1. LiGeBr3 (Pna21): r2SCAN+rVV10 total magnetic moment per atom 0.00 μB/atom
2. KTl2 (Fd-3m): r2SCAN photon-energy span of the optically clear window above the lowest-lying plasmon mode 0.07 eV, energy width of the hyperbolic regime 0.00 eV, chroma in the L*a*b* color space 2, lightness L* 95, red–green coordinate a* -1, CIE 1976 colour parameter b* 1
3. NaAcS2 (I4_1/amd, no. 141): HSE06 computed band-gap energy 3.52 eV
4. BaThIr2N2 (P-4m2, no. 115): r2SCAN ρ 11.22 g/cm³, cohesive energy Ec 6.20 eV atom⁻¹, DOS(EF) 0.29 per eV per atom
5. HfTe (P-6m2, no. 187): r2SCAN formation energy from the elements -0.77 eV atom⁻¹
6. TaAs (I41md): r2SCAN+rVV10 ρ 12.35 g/cm³, signed distance to the hull of all other phases (positive above) -65 meV/atom, cohesive energy Ec 6.36 eV atom⁻¹, DOS(EF) 0.04 per eV per atom
7. NaGaCl4 (I-42m, no. 121): r2SCAN+rVV10 mean atomic volume 25.9 Å³ per atom
8. TlICl (C2/c, no. 15): HSE06 computed band-gap energy 1.88 eV
9. Na2BaSiO4 (I-42m, no. 121): r2SCAN formation energy from the elements -2.68 eV atom⁻¹
10. In4Se5 (P3m1, no. 156): HSE06+D3 computed band-gap energy 0.98 eV
11. Na3NiGaSi (P-3m1, no. 164): r2SCAN+rVV10 integrated solar absorptance A_sol of an optically flat surface 26 %, plasmonic FOM (−Re ε/Im ε) at 555 nm 1.25, reflectance at 555 nm 61 %, light transmittance τv of a layer of thickness 10 nm under daylight illumination 66 %, difference in %R between polarizations (λ = 555 nm) 0 points, median-to-maximum ratio of the plasma frequencies along the three principal axes 1
12. Th2HgP2O2 (P4_2/nmc, no. 137): HSE06 formation energy from the elements -2.21 eV atom⁻¹
13. Heusler LuPd2In: PBEsol ω_log 8.0 meV, clean-limit London penetration depth 39 nm, clean-limit coherence length 2067 nm, λep⟨(ħω)²⟩ 48 meV²
14. L10 PdZn: r2SCAN+rVV10 ρ 10.38 g/cm³, signed distance to the hull of all other phases (positive above) -71 meV/atom, cohesive energy Ec 3.66 eV atom⁻¹, DOS(EF) 0.20 per eV per atom
15. Bi6O4S5 (I4/mmm, no. 139): r2SCAN+rVV10 smallest vertical gap to the next band up among states near the conduction band edge 0.00 eV, minimum VB1–VB2 splitting over states near the VBM 0.01 eV, hole effective mass averaged in the layer plane 0.60 m_0
16. CaNiGe2 (Cmcm, no. 63): r2SCAN average C_abs/V of a small sphere in water (λ = 700–1350 nm) 9.0 μm² per μm³, average C_abs/V of a small sphere in water (λ = 400–700 nm) 19.5 μm² per μm³
17. KNbSe2 (P6_3mc, no. 186): r2SCAN+rVV10 total magnetic moment per atom 0.00 μB/atom
18. K4Hf3Se14 (C2/c, no. 15): r2SCAN+rVV10 formation energy from the elements -1.13 eV atom⁻¹
19. Mg2Rh4TlSn (P4/mmm, no. 123): r2SCAN ρ 10.29 g/cm³, signed distance to the hull of all other phases (positive above) -2 meV/atom, cohesive energy Ec 4.32 eV atom⁻¹, DOS(EF) 0.18 per eV per atom
20. SeO2 (P2_12_12_1, no. 19): HSE06 computed direct band gap 4.53 eV
21. Ag2HgI4 (Pmn21): r2SCAN ρ 5.70 g/cm³, cohesive energy Ec 1.91 eV atom⁻¹; vs expt.: Ag2HgI4 (tetragonal, I-4): density = 6.1 g/cm³
22. tetragonal LiNH2: r2SCAN max. k_t² 0.3 %, maximum longitudinal piezoelectric constant e33 0.09 C/m², highest e31,f of a substrate-clamped film 0.22 C/m², highest thin-film figure of merit for energy harvesting (e31,f²/ε) 0.9 GPa, hydrostatic piezoelectric charge coefficient 0.0 pC/N
23. cubic TiAl3: r2SCAN ρ(300 K) 10.8 μΩ cm; vs expt.: TiAl3 (phase not stated): resistivity = 16.5 μΩ cm (fused sample)
24. YbAg4 (I4/m): r2SCAN mean atomic volume 19.3 Å³ per atom